DFT results

| Compound | Space group | Case | Method | Remark | Result |
|---|---|---|---|---|---|
| MgScAu2 | P63/mmc | - | PET-OMAD-S (machine-learned potential) | - | wavenumber of the lowest-lying optical phonon at the Brillouin zone centre (negative if imaginary) 50.52 cm^-1 |
| CrCu7 | #225 | neutral Cr on the Cu site (next to 12 Cu), 32-atom cell, Cu-rich | DFT (r2SCAN) | - | defect formation enthalpy ΔHf -0.15 eV |
| Ti3ZnN | #221 | - | hybrid DFT (HSE06) | - | average DOS within approximately ±0.4 eV of the Fermi level 0.480 states/eV per atom |
| Hf2TiN2O3 | #38 | neutral missing O atom (site 1 of 4), 48-atom cell, from the pure elements | DFT (r2SCAN) | doubtful: it includes the strain energy of another functional's geometry | defect formation enthalpy ΔHf 6.80 eV |
| InSnSe3 | - | two-dimensional structure | DFT (LDA) | - | E_vac − E_VBM 5.94 eV |
| Rb2SrSn2Se4 | #12 | (010) surface plane, 4.2 Å film | HISS | - | calculated bandgap energy 1.88 eV |
| CoIrPt2Si2 | #115 | - | PBEsol+DMFT | - | maximum dynamically screened moment of a d shell in the paramagnetic state 0.385 Bohr magnetons; max. d-shell μ_inst 1.406 Bohr magnetons; quasi-particle mass in units of the bare band mass 1.408 |
| TiAl2 | #141 | (001) surface plane, 6.0 Å film | DFT (LDA) | doubtful: it includes the strain energy of another functional's geometry | E_surf 1.86 J/m² |
| Nb6RhAu | Pm-3 | - | DFT-PBEsol | - | average DOS within approximately ±0.4 eV of the Fermi level 1.010 states/eV per atom |
| Ti3FeN | #63 | (110) surface plane, 8.6 Å film | DFT (LDA) | doubtful: it includes the strain energy of another functional's geometry | E_surf 2.62 J/m² |
| PdNiGe | #129 | Pd-site Pb, 1 in 8 | PET-OMat-S (machine-learned potential) | - | energy of substitution 2.95 eV |
| Ta2MoMnRu2 | #107 | - | DFT-PBEsol | - | bulk modulus K 268 GPa |
| Sr3InO | P63/mmc | - | DFT-PBEsol | - | formation energy -1.33 eV atom⁻¹ |
| SrCu4As2 | #136 | neutral native As interstitial, 28-atom cell, from the pure elements | DFT (r2SCAN) | - | defect formation enthalpy ΔHf 2.15 eV |
| 1T-TaS2 | - | Ta-site Ge, 1 in 9 | SG4 | doubtful: it includes the strain energy of another functional's geometry | energy of substitution 2.43 eV |
| CrMnSb2O8 | #65 | - | TM | not the ground state | max. atomic spin moment ms 3.613 Bohr magnetons |
| α-quartz SiO2 | - | Si-site Ir, 1 in 9 | DFT-PBEsol | - | M_tot per cell 1 Bohr magnetons; max. atomic spin moment ms 0.429 Bohr magnetons |
| Ca3Zn2Ga | #123 | (110) surface plane, 10.2 Å film | DFT-PBEsol | - | E_vac − EF 3.03 eV |
| Rb4CuSi2O7 | #2 | neutral missing Rb atom (11-fold site), 28-atom cell, from the pure elements | DFT (r2SCAN) | - | defect formation enthalpy ΔHf 3.47 eV |
| Ca6Pt5Au | Immm | - | DFT (r2SCAN) | - | formation energy -0.93 eV atom⁻¹ |
| LaY3PtCu3 | #25 | - | DFT (r2SCAN) | - | theoretical density 7.272 g/cm3; average nearest-neighbour interatomic distance 2.832 Å; unit-cell edge length a 3.790 Å; b-axis lattice constant 4.492 Å; c-axis length 10.61 Å; average distance from Y to its 7 nearest neighbors 2.990 Å |
| ordered RbCl0.8I0.2 | #12 | - | hybrid DFT (HSE06) | - | calculated bandgap energy 5.00 eV |
| Y4Rh | #122 | Rh-site Pd, 1 in 6 | WC | doubtful: it includes the strain energy of another functional's geometry | energy of substitution 0.29 eV |
| Mg2Pd3Sn3 | #193 | Mg-site Pb, 1 in 8 | rMS-RPBEl | doubtful: it includes the strain energy of another functional's geometry | energy of substitution 1.47 eV |